Calculated properties

formula, space group, system, method, remark, result
tetragonal intermetallic Pd5ZnBi, "P4/mmm, No. 123", "+3% biaxial strain in the (001) plane, other dimensions held", DFT (r2SCAN), doubtful, DOS within ~0.2 eV of E_F 0.610 states/eV per atom
rhombohedral TiWCSi, "R3m, No. 160", "+2.4% biaxial strain in the (0001) plane, other dimensions held", DFT (r2SCAN), -, nearest-neighbor distance averaged over all atoms 2.269 angstrom; shortest center-to-vertex distance in the Ti coordination polyhedron 2.129 angstrom; maximum distance from Ti to its first-shell neighbors 2.129 angstrom
tetragonal lead zinc sulfide Pb3ZnS4, "P4/mmm, No. 123", -, MS-B86bl, -, mean atomic volume 25.1 Å³ per atom
tetragonal lead cadmium sulfide Pb6CdS7, "I4/mmm, No. 139", +0.5% biaxial strain in the (001) plane, DFT (r2SCAN), -, mean atomic volume 26.3 Å³ per atom
In2GaN3, P-4m2, -, PET-OMAD-S+D3(BJ) (machine-learned potential), -, lowest zone-center optical phonon frequency (negative if imaginary) 68.07 1/cm
zhangpeishanite (BaFCl), -, on the lattice of BaFBr, LDA+SOC, -, calculated E_g (direct) 5.149 eV
Ta2WVTe8, P3m1, -1.6% biaxial strain in the (0001) plane, rev-vdW-DF2, doubtful, DOS within ~0.4 eV of E_F 0.610 states/eV per atom; elastic strain energy 5.727 meV/atom
trigonal zirconium molybdenum tin selenide ZrMoSnSe6, "P3m1, No. 156", -, r2SCAN+rVV10, -, calculated band-gap energy 0.00 eV
trigonal Al6N3PAs2, "P3m1, No. 156", -, SG4, doubtful: it includes the strain energy of another functional's geometry, heat of formation -0.51 eV per atom
rhombohedral intermetallic Cd6Zn, "R-3, No. 148", -, DFT-PBEsol, doubtful, DOS within ~0.2 eV of E_F 0.384 states/eV per atom
monoclinic Sn2MnSe3S3, "Cm, No. 8", -, hybrid DFT (HSE06), -, calculated band-gap energy 0.29 eV
triclinic C7H6FN3O4S2, "P1, No. 1", -, r2SCAN+D3(BJ), doubtful, direction-averaged hole mass m_h (harmonic mean) 5.286 m0